Simulation summary

amorphous SiO2 with 4.1 OH per nm², reaction O-[C3H9Si]* + Co(iPr-amd)2 → O-Co(iPr-amd)* + [C3H9Si]iPr-amd (Co(iPr-amd)2 = bis(N,N'-diisopropylacetamidinato)cobalt) at a full inhibitor layer of (dimethylamino)trimethylsilane (bound by SiMe3(NMe2) + H* → SiC3H9* + C2H7N; 2.8 per nm²), 1.45 nm² cell, gas at 10 Pa | transition-state theory on optB88-vdW//r²SCAN+rVV10 (remark: not checked against measurements; a higher saddle may lie on the way; from a constrained structure, not a true saddle; its electronic state is in doubt; one patch of a glass that a learned potential made; the slab has a lower form; with estimated vibrations) | log10 of the net rate per site in s⁻¹, ignoring competing reactions (150 °C): -30.5 | log10 of the net rate per site in s⁻¹, ignoring competing reactions (250 °C): -26.2 | log10 of the net rate per site in s⁻¹, ignoring competing reactions (350 °C): -23.2